Crystal, Space group, System, Method, Remark, Result
ordered CdSe0.5Te0.5, P3m1, +3% (0001) biaxial strain, PET-OMat-S (machine-learned potential), -, strain energy 12.21 meV atom⁻¹; mean in-plane normal stress in the tension-positive convention 1.915 GPa
ordered Sc0.5Al0.5N, P4/mmm, -2% (110) biaxial strain, PBE, -, strain energy 12.00 meV atom⁻¹; mean in-plane normal stress in the tension-positive convention -9.698 GPa
GeHg4Se8Sn, C2, +3.6% uniaxial strain parallel to [010], PET-OMAD-S (machine-learned potential), -, "strain energy 3.134 meV atom⁻¹; σ (uniaxial, tension positive) 1.006 GPa"
NiPdSi2, Pmn21, +2% (010) biaxial strain, LAK, doubtful: it includes the strain energy of another functional's geometry, strain energy -8.563 meV atom⁻¹
CrO4Ti, Pmn21, +0.75% [010]/[001] shear strain, MACE-MPA-0 (machine-learned potential), -, strain energy 0.114 meV atom⁻¹; shear stress 0.433 GPa
GeSi2O6, C222, -1.2% biaxial strain in the (001) plane, PBEsol, -, strain energy 1.569 meV atom⁻¹; mean in-plane normal stress in the tension-positive convention -1.377 GPa
C2CrMo, P63/mmc, -3% (0001) biaxial strain, PET-OMat-S (machine-learned potential), -, strain energy 34.43 meV atom⁻¹; mean in-plane normal stress in the tension-positive convention -20.49 GPa
BaMnO3, R3m, +1.5% (0001) biaxial strain, PET-OMat-S (machine-learned potential), -, strain energy 4.306 meV atom⁻¹; mean in-plane normal stress in the tension-positive convention 3.259 GPa
As2Ga2InSb, P3m1, +2.4% uniaxial strain parallel to [1-100], PBEsol, -, "strain energy 3.443 meV atom⁻¹; σ (uniaxial, tension positive) 1.711 GPa"
TiMo2C3, P-6m2, +3% biaxial strain in the (0001) plane, SevenNet-l3i5 (machine-learned potential), -, strain energy 36.06 meV atom⁻¹; mean in-plane normal stress in the tension-positive convention 17.58 GPa
O6Si2Sn, C222, +3% (100) biaxial strain, rigid-ion Morse (force field), -, strain energy 14.60 meV atom⁻¹; mean in-plane normal stress in the tension-positive convention 4.694 GPa
ordered AlAs0.5Sb0.5, P-4m2, -1% uniaxial strain parallel to [110], PBE, -, "strain energy 0.534 meV atom⁻¹; σ (uniaxial, tension positive) -0.630 GPa"